Within DD-r2SCAN, the Al$_{\mathrm{Ga}}$–Zn$_{\mathrm{Ga}}$ pair in GaN (net spin 1 μB at charge 0 and 0 μB at charge -1) (remark: such values missed their lab check) is found to have an effective phonon energy (charge 0, along the 0/-1 configuration coordinate) of 25 meV, a relaxation energy (charge -1, from the geometry of charge 0) of 0.73 eV, a Huang Rhys factor (charge -1, from the geometry of charge 0) of 17, an effective phonon energy (charge -1, along the 0/-1 configuration coordinate) of 38 meV and an emission width at 0 K (electron capture at charge 0) of 0.45 eV.
Within HISS, the W$_{\mathrm{Hf}}$–V$_{\mathrm{O}}$ pair in m-HfO$_2$ (on the O site with 3 Hf neighbours at a mean 2.08 Å, net spin 2 μB at charge +2 and 1 μB at charge +1, in a metastable form at charge +2 and +1) (remark: this method missed its lab check) is found to have a transition level above valence band (+2/+1) of 4.04 eV and a transition level below conduction band (+2/+1) of 2.54 eV.
solid Ta(C5H7N2)5 (C5H7N2 has SMILES Cc1cc(C)[n-]n1) (molecular crystal, space group P21/c, 4 formula units per primitive cell) was studied in PBE0-D4//rev-vdW-DF2 (remark: the same calculation in rev-vdW-DF2 missed its lab check on differences between like compounds), where its static sublimation energy (no vibrations) equals 147.9 kJ/mol, its sublimation enthalpy at 298 K (estimated as the static energy minus 2RT) equals 143.0 kJ/mol and its D4 dispersion part of the static sublimation energy equals 166.6 kJ/mol.
An O atom (bonded to 3 In and 1 Zn; 1.65 Å from the defect) at interstitial H (charge +1; as a hydroxyl; nearest metals Ga at 2.4 Å, Zn at 2.4 Å, Zn at 2.6 Å, In at 2.6 Å and In at 2.7 Å) in a-In–Ga–Zn–O with cation ratio In:Ga:Zn = 3:2:1 was studied in r2SCAN meta-GGA (remark: such values missed their lab check; a learned potential made the glass), where its quadrupole coupling C_Q of ¹⁷O equals 4.60 MHz and its field-gradient asymmetry η equals 0.66.
Within r2SCAN meta-GGA, an O atom (bonded to 2 In and 2 Ga; 3.54 Å from the defect) at an O vacancy holding one H (charge -1; as H on metal; the missing O was bonded to 4 In; nearest metals In at 1.8 Å, In at 2.1 Å, In at 2.5 Å, In at 2.5 Å and Ga at 3.4 Å) in a-In–Ga–Zn–O with cation ratio In:Ga:Zn = 4:1:1 (remark: such values missed their lab check; a learned potential made the glass; it may ionize in a larger cell; metals trap two of the electrons, and in HSE06 such forms are almost never as stable as charge +1) is found to have a quadrupole coupling C_Q of ¹⁷O of 4.67 MHz and a field-gradient asymmetry η of 0.37.
Intact adsorbed SiMe3(NHSiMe3) on bare (0001) face of beta-Si$_3$N$_4$ (coverage 0.67 per nm²) was studied in r2SCAN on r2SCAN+rVV10 geometries (remark: the surface is metastable, as it has a lower form; at best metastable, as a reacted form is lower), where its shift of the vacuum level by the adsorbate (relative to the adsorbate-free surface) equals -1.31 eV.
Pt on Al's site in ScAl in Pm-3m was studied in r2SCAN meta-GGA (remark: not checked against measurements), where its solution energy (against bulk Pt and bulk Al) equals -1.40 eV.
Within r2SCAN on r2SCAN+rVV10 geometries, a surface F atom (bonded to Al; 0.1 Å below the adsorbate-free surface's top heavy atom; one of 4 alike) beside intact adsorbed BCl3 on AlN(0001) with a 3:4 ratio of adsorbed F to top-layer Al (coverage 1.00 per nm²) (remark: the slab has an unscreened polarization field; a bond of the surface opens) is found to have a Bader charge of F (ground state) of -0.85 e, a Bader charge of F (with the core hole, counting its charge) of -0.01 e and a range of the initial-state F 1s shifts over the like atoms (highest less lowest) of 0.32 eV.
The reaction Hf-O + NH3 → Hf-NH2 + H-O of one molecule with one Hf-O bond in amorphous-phase Hf$_2$Si$_2$O$_5$N$_2$ (at one 2.02 Å bond picked for a low transition state, with the attacked Hf bonded to 6 O, and the leaving O to 2 Hf at an angle of 104° to the bond) was studied in r2SCAN on r2SCAN+rVV10 geometries (remark: the same calculation in r2SCAN+rVV10 missed its lab check on reaction energies; a learned potential made the glass; other bonds change too; the search is unsure in glasses with a metal; includes a lasting rearrangement of the glass), where its reaction energy (from the free gas and the empty glass, negative if favourable) equals -0.69 eV.
Within LAK on r2SCAN geometries, In2O3 (Ia-3) with Bi on 6.25% of the In sites (1.9×10²¹ cm⁻³) (periodic array of neutral dopants, site beside 6 O, at the undoped r2SCAN lattice, site symmetry -3, no spin-orbit coupling) (remark: not checked against measurements; another form is close in energy, and other methods may prefer it) is found to have a computed mean energy of the impurity band in the gap (above the valence band edge) of 1.02 eV, a computed bottom of the impurity band in the gap (above the valence band edge) of 0.59 eV, a computed top of the impurity band in the gap (above the valence band edge) of 1.11 eV, a filling of the impurity band in the gap of 100 %, a share on Bi of the impurity band in the gap of 24 % and a share on Bi's neighbors of the impurity band in the gap of 60 %.
the bond scission of adsorbed CHNH that gives HCN* and H* on platinum (111) was studied in r2SCAN+rVV10//rev-vdW-DF2 (remark: the same calculation in rev-vdW-DF2 missed its lab check), where its activation barrier from the adsorbed reactant equals 1.34 eV.
Within ωB97M-V//r2SCAN+rVV10 with a CCSD(T) cluster correction, the reaction H(g) + NH2* → NH* + H2(g) (abstraction by a radical) at a surface C atom on otherwise H-saturated diamond(001)-2×1 slab (a neighbouring C bears H, 1.01 nm² cell) (remark: r2SCAN+rVV10 missed its lab check on barriers) is found to have an activation barrier (from the adsorbed state) of 0.48 eV, a transition-state energy (relative to the separated reactants) of 0.49 eV, a reverse barrier (from the adsorbed products) of 0.72 eV and an overall barrier (largest rise from any state to a later one, desorption included) of 0.49 eV.
Within TASK on r2SCAN geometries, In-site-doped InN (P63mc, [Si]/([Si]+[In]) = 6.25%, N_Si = 2.0×10²¹ cm⁻³) (periodic array of neutral dopants, at the undoped r2SCAN lattice, no spin-orbit coupling) (remark: not checked against measurements) is found to have a Fermi level above the conduction band edge (undoped host with as many electrons in jellium) of 2.095 eV.
the gas-phase protolysis PtCl2(CO)2 + PH3 → Pt(PH2)Cl(CO)2 + HCl was studied in r2SCAN-D4//ωB97X-D3(BJ) (remark: the same calculation in ωB97M-V missed its lab check on transition metals' reaction enthalpies), where its reaction enthalpy at 298 K equals -2.4 kJ/mol.
the aqueous cleavage of the Ga-N bond of [Ga(OH)3-NH2]⁻ (a cluster model of GaN in an alkali) by F⁻ (3 further explicit waters, etchant at 1 mol/L, a path on which the metal first binds the new group) was studied in PBE0-D3(BJ)/SMD//B3LYP-D4 (remark: this method missed its lab check; continuum solvation is poor at so high a charge; includes the metal's uptake of water; the metal may hold too few waters), where its Gibbs energy of the first transition state relative to the separated reactants (Ga-F forms, 25 °C) equals 52.6 kJ/mol.
Within r2SCAN with spin–orbit coupling, monoclinic CoGe (remark: not checked against measurements) is found to have a product ρλ of resistivity and mean free path (constant mean free path, xx, along a) of 33.8 ×10⁻¹⁶ Ω m², a product ρλ of resistivity and mean free path (constant mean free path, yy, along b) of 6.05 ×10⁻¹⁶ Ω m², a product ρλ of resistivity and mean free path (constant mean free path, zz) of 18.6 ×10⁻¹⁶ Ω m², a product ρλ of resistivity and mean free path (constant mean free path, xz) of 0.586 ×10⁻¹⁶ Ω m² and a product ρλ of resistivity and mean free path (constant mean free path, averaged over directions) of 12.1 ×10⁻¹⁶ Ω m².
The Sr$_{\mathrm{Y}}$ defect in YAl$_3$N$_4$ in Cm (an ordered alloy) was studied in DD-RSH-CAM (remark: this method missed its lab check), where its transition level above valence band (0/-1) equals 1.61 eV and its transition level below conduction band (0/-1) equals 2.65 eV.
Within HSE06 on r2SCAN geometries, substitutional V on the Si site at the Si core of a Lomer dislocation in SiC in F$\bar{4}$3m (Burgers vector 1/2⟨110⟩, line along ⟨110⟩, glide plane (001), core structure: 5/7 ring, one defect per 12.3 Å of line) (remark: the same calculation in r2SCAN missed its lab check in Si; the crystal between the cell's cores is strongly sheared) is found to have a binding energy to the dislocation (positive if they attract, Fermi level 0.34 eV above the valence band) of 0.61 eV and a binding energy to the dislocation (positive if they attract, Fermi level 2.18 eV above the valence band) of 1.43 eV.
Within ωB97M-V/C-PCM//B3LYP-D4, Hf-O bond cleavage in the Hf(OH)$_3$-OY(OH)$_2$(H$_2$O) cluster model of doped or mixed HfO$_2$ by HF in aqueous solution (3 further explicit waters, etchant at 1 mol/L, a path on which the metal first binds the new group) (remark: this method missed its lab check; includes the metal's uptake of water; the metal may hold too few waters; forms with a further bridge, which can be much lower, were left out) is found to have a Gibbs energy of the second transition state relative to the separated reactants (Hf-O breaks and H transfer, 25 °C) of -145.6 kJ/mol.
Within DFT-LDA, wurtzite Zn0.67Mg0.33O with In on 8.33% of the cation sites and compensating vacancies on 4.17% of the cation sites (stress-free, one quasi-random Zn26Mg16In4O48 cell, uniform polarization reversal through the layered hexagonal structure) (remark: not checked against measurements) is found to have a switching barrier of 7.9 meV per formula unit, an energy of the reversed state relative to the start, with the dopants left in place of 1.1 meV per formula unit and a spontaneous polarization (half the charge switched along c) of 63.0 μC/cm².
a Pca2_1 ZrO$_2$ (001) slab in vacuum (6 cation layers) (polar axis c, 1×2 cell, with 2 × (OH⁻ added on the positive face and H⁺ added on the negative face), doped with 1 Zn for Zr and 1 O vacancy per 53 Å² cell, dopants in the outermost cation layer at the polarization's negative face) was studied in PBEsol on r2SCAN+rVV10 geometries (remark: the same calculation in r2SCAN+rVV10 missed its lab check; the doped film is only metastable with the dopants in the middle; includes a rearrangement of a face with the dopants in the middle), where its segregation energy from the film's middle (negative if favorable) equals -0.815 eV per Zn.
Within rev-vdW-DF2, Co_5 cluster on the bare (0001) surface of hexagonal La$_2$O$_3$ (lowest form found, unreacted with the surface) (remark: the same calculation in r2SCAN+rVV10 missed its lab check) is found to have a binding energy per atom against isolated adatoms (positive if bound) of 1.86 eV, an energy to detach one atom as an isolated adatom of 2.09 eV, an energy per atom relative to the bulk metal of 1.82 eV, a binding energy per atom against free atoms (positive if bound) of 3.35 eV and an energy to split into adsorbed clusters of 3 and 2 atoms of 2.24 eV.
Within transition-state theory on r2SCAN+rVV10 with PBEsol's prefactor, one adsorbed Ti atom on an Pd(100) substrate (remark: this method missed its lab check on barriers; the adatom is metastable, as it's lower once it enters or rearranges the surface; the slab's magnetism may be an artefact; the prefactor is assumed, and may be tenfold off) is found to have a rate per path of exchange with a surface atom (25 °C) of 1.2e+06 s⁻¹, a rate per path of exchange with a surface atom (100 °C) of 2.5e+07 s⁻¹, a rate per path of exchange with a surface atom (250 °C) of 7.6e+08 s⁻¹ and a rate per path of exchange with a surface atom (400 °C) of 5.1e+09 s⁻¹.
The band of the O-H stretch of OH bonded to Ga (one mode per cell) at the reacting site before the step O-H* + HfCl4 → O-HfCl3* + HCl on a-InGaZnO$_4$ surface at a coverage of 6.9 OH/nm² (1.2 nm² cell) was studied in rev-vdW-DF2 (remark: such values missed their lab check in r2SCAN+rVV10; one small patch, and a learned potential made the glass), where its harmonic wavenumber equals 3670 cm-1.
Within TASK, an O vacancy with added S near the interface of amorphous Al2O3 on β-Ga2O3(-201) (1.1 Å into the amorphous Al2O3 from interface 1) (remark: one site in one model; one charge is only metastable; the glass itself may hold the carrier; the passivant doesn't stay bonded at the defect; includes a wider rearrangement of the stack; its depth differs with its charge; the same calculation in HSE06 missed its lab check) is found to have a transition level above valence band of β-Ga2O3 (+6/+4) of 0.68 eV.
Within LC-ωPBE-D3(BJ)/SMD//B3LYP-D4, the Si-Si bond oxidation of SiF$_3$-SiF$_3$ (silicon cluster model) by H$_2$O$_2$ in aqueous solution (3 further explicit waters, etchant at 1 mol/L, an alternative to the lowest path found, multistep oxidation) (remark: this method missed its lab check) is found to have a Gibbs energy barrier at 25 °C (largest rise from the reactants or any minimum reached first) of 38.8 kJ/mol.
Within r2SCAN+rVV10, the reaction SnH3* + H* → SnH2* + H2(g) (elimination from an adsorbed fragment; the group's H leaves with the other site's H) at two bonded surface atoms (Ge-SnH3 and Ge-H) on otherwise hydrogen-terminated Si(110) surface (1.25 nm² cell) (remark: not checked against measurements) is found to have a reaction energy (to the separated products, at the best site found) of 1.18 eV.
Within harmonic transition-state theory on rev-vdW-DF2, the elementary step CH$_3$OH* → CH$_3$* + OH* over Ru(0001) in the presence of 5.9 preadsorbed C$_2$H$_5$ species per nm² (1.02 nm² cell) (remark: this method missed its lab check on clean surfaces' barriers; the program warned about an electronic state; a lower path, on which other bonds change too, may exist) is found to have a log10 of the forward rate constant in s⁻¹ (200 °C) of -10.7, a log10 of the forward rate constant in s⁻¹ (300 °C) of -6.7, a log10 of the forward rate constant in s⁻¹ (400 °C) of -3.9, a log10 of the backward rate constant in s⁻¹ (300 °C, per site at unit coverages) of -6.8 and a log10 of the reaction probability per collision from the gas (300 °C, if the layer doesn't block it) of -19.7.
an SnS-type monolayer of Sn2SSe (Sn and S above, Sn and Se below) (uniform polarization reversal at fixed lattice, s is the path length over all atoms) was studied in r2SCAN+rVV10 (remark: not checked against measurements), where its energy relative to the start at s = 0.09 Å equals 6.1 meV per 4-atom cell, its energy relative to the start at s = 0.23 Å equals 45.0 meV per 4-atom cell, its energy relative to the start at s = 0.34 Å equals 83.9 meV per 4-atom cell, its energy relative to the start at s = 0.46 Å equals 109.2 meV per 4-atom cell and its energy relative to the start at s = 0.57 Å equals 117.9 meV per 4-atom cell.
Within harmonic transition-state theory on rev-vdW-DF2, the reaction C6H6* → cyclo[CCHCHCHCHCH]* + H* on Ru/Si-terminated CsCl-type RuSi(110) precovered with 14.4 Si per nm² (0.97 nm² cell) (remark: this method missed its lab check on clean surfaces' barriers; the surface itself rearranges) is found to have a log10 of the backward rate constant in s⁻¹ (300 °C, per site at unit coverages) of 1.2.
the gas-phase dissociation AlMe3(thf) → AlMe2(thf) + CH3 (thf: tetrahydrofuran) was studied in CCSD(T)//ωB97X-D3(BJ) (remark: not checked against measurements), where its bond dissociation energy at 0 K equals 3.68 eV.
Within HSE06-D3(BJ) on r2SCAN+rVV10 geometries, PtSSe (Se-Pt-S from the top) on PtSe$_2$ in the AbC AbC stacking (sites lettered from the bottom, anions in capitals, strained to a common lattice) (remark: not checked against measurements) is found to have an electrostatic potential step (vacuum above minus below) of 581.1 mV.